{"formula": "Ir2ZnAl", "sg": "I4/mmm", "xc": "r2SCAN+SOC", "volume per atom [Å³/atom]": 13}
{"formula": "Cs2AuCdI", "sg": "P4/nmm", "case": "P = 2 GPa", "xc": "rMS-RPBEl", "volume per atom [Å³/atom]": 42}